Computed values

formula  case  functional  remark  shortest bond length N-Si [Å]  longest bond length N-Si [Å]
β-Si3N4 (10-10) surface without adsorbates  surface N atom (bonded to 4 Si; 1.9 Å below the adsorbate-free surface's top heavy atom; one of 3 alike) beside intact adsorbed SiMe3(NMe2), coverage 0.76 per nm²  r²SCAN+rVV10  a bond of the surface opens  1.85  2.08